Computed values

[r²SCAN+rVV10//rev-vdW-DF2] BH3* + F* -> BH2* + HF* on Ru (0001) (remark: not checked against measurements): reaction energy for separately adsorbed reactants and products = 1.00 eV
[rev-vdW-DF2] HCOOH* dissociation into HCO* and OH* on Ir(111) (remark: not checked against measurements): reaction energy for separately adsorbed reactants and products = 0.11 eV